First-principles data

## the gas-phase reaction AlH3 → AlH + H2
r²SCAN+rVV10//PBE0-D3(BJ) results
remark: the same calculation in ωB97M-V missed its lab check
heat of reaction, ΔH, at 298 K: 139.1 kJ/mol

## C/TiN(111) (Ti-terminated, clean), single adatom
transition-state theory on rev-vdW-DF2 results
remark: the same calculation in r2SCAN+rVV10 missed its lab check on barriers; the program warned about an electronic state
k_hop per path along the easiest direction (T = 25 °C): 0.00021 s⁻¹
k_hop per path along the easiest direction (T = 100 °C): 0.48 s⁻¹
k_hop per path along the easiest direction (T = 250 °C): 3300 s⁻¹
k_hop per path along the easiest direction (T = 400 °C): 440000 s⁻¹